Ba2MnSi2O7 (space group C2/c) by r²SCAN+U => conduction-band effective mass 0.46 m₀
Ni2MnS4 (space group Imma) by r²SCAN => Ni 3d projected DOS at the Fermi level (states/eV per Ni atom) 0.58, Mn 3d projected DOS at the Fermi level (states/eV per Mn atom) 0.18, S 3p projected DOS at the Fermi level (states/eV per S atom) 0.29
tetragonal RhIrAl2 (space group P4/mmm) by r²SCAN => formation energy per atom -1.1 eV per atom
tetragonal TiTa3Fe4 (space group P4/mmm) by r²SCAN => optical absorption per unit volume of a small spherical particle in water between 400 and 700 nm 10 μm²/μm³, optical absorption per unit volume of a small spherical particle in water between 700 and 1350 nm 4.7 μm²/μm³
trigonal V4Pt2CN (space group P-3m1) by r²SCAN => NN V–N separation 1.98 angstrom, NN V–C separation 2.00 angstrom, NN V–Pt separation 2.72 angstrom
tetragonal La2Ni4BiSb3 (space group P-4m2) by HSE => calculated band gap E_g 0.0 eV
TaMnRhGa (space group F-43m) by r²SCAN => first-order pressure coefficient of the electronic gap 5.0 meV/GPa, calculated volume deformation potential of the band gap a_V -1.19 eV, calculated V(∂E_g^dir/∂V) -0.30 eV, modulus of hydrostatic compression 237 GPa
Mg8In2Bi (space group C2/m) by r²SCAN => 5s orbital population per In atom (occupied states) 1.6, occupied In 5s band center relative to the Fermi level -5.54 eV, 5p orbital population per In atom (occupied states) 3.3, occupied In 5p band center relative to the Fermi level -2.73 eV, 6s orbital population per Bi atom (occupied states) 1.9, occupied Bi 6s band center relative to the Fermi level -11.49 eV